First-principles data

| Formula | System | Functional | Remark | E_ads of the molecule (negative = bound) [eV] |
|---|---|---|---|---|
| amorphous Al2O3 with 7.2 OH per 100 Å² of surface | MoO2Cl2 adsorbed on a full inhibitor layer of HCOOH (bound by HCOOH + OH* → CHO2* + H2O; 4.5 per nm²), less one molecule per cell,, 1.11 nm² cell | HSE06-D3(BJ)//r2SCAN+rVV10 | not checked against measurements; one patch of a glass that a learned potential made; the slab has a lower form | -0.96 |